Calculated properties

KLiMg2H6 (P-31m) by DFT-HSE06 → computed band gap E_g 4.63 eV
B4Na2NiRh3 (C222) by DFT-r2SCAN → computed band gap E_g 0.00 eV
BiLiMgPd (F-43m) by DFT-r2SCAN → computed band gap E_g 0.00 eV
B3N6NaSr4 (Im-3m) by DFT-r2SCAN → computed band gap E_g 2.48 eV
CaSnSr (Pnma) by DFT-HSE06 → computed band gap E_g 0.66 eV
HRbTe2V2 (P4/mmm) by DFT-r2SCAN → computed band gap E_g 0.15 eV
orthorhombic CaCsI3 by DFT-HSE06 → computed band gap E_g 5.12 eV
Ba3MgMn2O6 (C2) by DFT-HSE06 → computed band gap E_g 2.54 eV